Ga₃ZnTi₁₂ in P4/mmm, tetragonal, neutral Ti vacancy (site 2 of 5), relative to the pure elements, supercell of 32 atoms by SOGGA (remark: doubtful: it includes the strain energy of another functional's geometry) => E_f 2.12 eV
Pt₃SnS₄Se₄ in Cm, monoclinic, neutral Se vacancy (site 4 of 4), relative to the pure elements, supercell of 36 atoms by DFT (LDA) (remark: doubtful: it includes the strain energy of another functional's geometry) => E_f 2.56 eV
Pd₄RhSc₅ in P4/mmm, tetragonal, neutral Pd vacancy (8-fold site), relative to the pure elements, supercell of 40 atoms by DFT-r2SCAN (remark: doubtful: a label or description may not fit the structure that was computed) => E_f 2.25 eV
Sr2MgS3 in P-3m1, neutral S vacancy (next to 3 Mg and 3 Sr), 24-atom cell, from the pure elements by r2SCAN+rVV10 => E_f 5.24 eV
ordered Hf₀.₂Ti₀.₈Se₁.₆Te₀.₄ in P3̄m1, trigonal, neutral interstitial Ti, relative to the pure elements, supercell of 45 atoms by HSE06+D3(BJ) (remark: doubtful: it includes the strain energy of another functional's geometry) => E_f -1.28 eV
SrAg2GaSn in Imm2, neutral Ag-on-Ga antisite, 25-atom cell, from the pure elements by DFT-HSE06 (remark: doubtful: it includes the strain energy of another functional's geometry) => E_f 0.60 eV
In₂Pd₉Y in P4/mmm, tetragonal, neutral antisite Pd on the In sublattice, relative to the pure elements, supercell of 24 atoms by DFT-HSE06 (remark: doubtful: it includes the strain energy of another functional's geometry) => E_f 2.45 eV
AlGa₂BAs₄ in P4̄2m, tetragonal, neutral antisite B on the As sublattice, relative to the pure elements, supercell of 64 atoms by PET-OMat-S (machine-learned potential) => E_f 1.90 eV
Cd4HgZn3Se8 in Cm, neutral Cd vacancy (site 1 of 4), 32-atom cell, from the pure elements by optB86b-vdW (remark: doubtful: it includes the strain energy of another functional's geometry) => E_f 2.75 eV
Au₈Ca₃Si₃ in P1̄, triclinic, neutral Si vacancy (5-fold site), relative to the pure elements, supercell of 28 atoms by DFT-r2SCAN (remark: doubtful: it includes the strain energy of another functional's geometry) => E_f 0.58 eV
NiPt₄Ca₂Ge₃ in P4̄m2, tetragonal, neutral C interstitial, relative to the pure elements, supercell of 30 atoms by optB88-vdW (remark: doubtful: it includes the strain energy of another functional's geometry) => E_f 2.43 eV
SrRh2Zn2 in I4/mmm, neutral Zn-on-Rh antisite (6-fold site), 30-atom cell, from the pure elements by DFT-PBEsol => E_f -0.04 eV